First-principles data

## InIr4LiO8 (space group F-43m, cubic)
DFT-PBE results
heat of formation: -0.7 eV/atom

## WTiCN (space group R3m)
SCAN results
remark: doubtful: it includes the strain energy of another functional's geometry
heat of formation: -0.7 eV/atom

## NiZn (space group P-6m2)
DFT (LDA) results
heat of formation: -0.2 eV/atom

## HfSe4W (space group P3m1, trigonal)
rev-vdW-DF2 results
heat of formation: -0.8 eV/atom

## CNZr2 (space group P-3m1, trigonal)
DFT-PBEsol results
remark: doubtful: it includes the strain energy of another functional's geometry
heat of formation: -1.5 eV/atom

## CGeMoSn (space group P3m1, trigonal)
DFT-r2SCAN results
remark: doubtful: it includes the strain energy of another functional's geometry
heat of formation: 0.8 eV/atom

## Fe2PdPt (space group I4/mmm, tetragonal)
SevenNet-0 (machine-learned potential) results
heat of formation: -0.2 eV/atom

## CuAl2-type chromium diantimonide, ferromagnetic
WC results
remark: doubtful: it includes the strain energy of another functional's geometry
heat of formation: 0.2 eV/atom

## O8Ti2VW (space group Pm, monoclinic)
DFT-PBEsol results
heat of formation: -2.7 eV/atom

## LaYAl2O6 (space group P4/mmm)
DFT-r2SCAN results
remark: doubtful: it includes the strain energy of another functional's geometry
heat of formation: -3.6 eV/atom

## InN2Sc (space group R-3m, rhombohedral)
MACE-MPA-0 (machine-learned potential) results
heat of formation: -0.8 eV/atom

## Sr2GaVO6 (space group P4/mmm)
DFT-PBE results
remark: doubtful: it includes the strain energy of another functional's geometry
heat of formation: -2.5 eV/atom

## CaF4Zn (space group Cmmm, orthorhombic)
SevenNet-l3i5 (machine-learned potential) results
heat of formation: -3.1 eV/atom

## Al3La2O9Sc (space group Cmmm, orthorhombic)
AM05 results
remark: doubtful: it includes the strain energy of another functional's geometry
heat of formation: -3.3 eV/atom

## WSi (space group P-6m2)
rSCAN results
heat of formation: 0.0 eV/atom

## rock-salt lanthanum nitride (space group Fm-3m, cubic)
SevenNet-l3i5 (machine-learned potential) results
heat of formation: -1.4 eV/atom
experiment: formation enthalpy -303.34 kJ/mol (rock-salt, 298 K)